When the 193Ir Mössbauer effect in Ca₄MgIr (space group C2/c, monoclinic) is calculated with DFT-r2SCAN, the iridium quadrupole splitting Δ is -5.13 mm/s, the V_zz at the Ir nucleus is -32.9 ×10²¹ V/m² and the EFG asymmetry parameter η at the Ir site is 0.25.
When the 193Ir Mössbauer effect in Zr₃Ir₂AuAl₃ (space group P6̄2m, hexagonal) is calculated with DFT-r2SCAN, the iridium quadrupole splitting Δ is 7.11 mm/s, the V_zz at the Ir nucleus is 46.1 ×10²¹ V/m² and the EFG asymmetry parameter η at the Ir site is 0.00.